Compound  System  Functional  Remark  Zr Bader charge [e]  Total net charge on the ligands (Bader) [e]  Zr atom outward displacement [Å]  Shortest surface bond of the Zr atom [Å]  Number of remaining Zr–surface bonds
surface-fluorinated monoclinic ZrO₂(1̄11) (F coverage: 18.0 atoms/nm²)  top Zr atom (originally bonded to 6 F; already out on the surface, 6.4 Å from its lattice site) carrying 3 HCOO (the surface has 3 F fewer), with surface reconstruction, 1.33 nm² surface cell  r2SCAN+rVV10  includes a rearrangement of the surface; the surface has many rebuilt forms, and lower ones may exist; the surface is metastable, as it has a lower form  2.82  -1.96  -1.10  2.15  3